Calculated properties

According to LAK, Mg₂CdWO₆ in Imm2 (remark: doubtful: it includes the strain energy of another functional's geometry) has a formation energy of -2.25 eV/atom. According to r2SCAN meta-GGA, Eu3STe2 in P-3m1 has a volume of 31.7 Å³/atom.